Simulation summary

orthorhombic SrAl2ThO6 (Pmma, No. 51) by r²SCAN => density 7.24 g/cm³, energy above competing phases 30 meV/atom, cohesive energy 6.75 eV/atom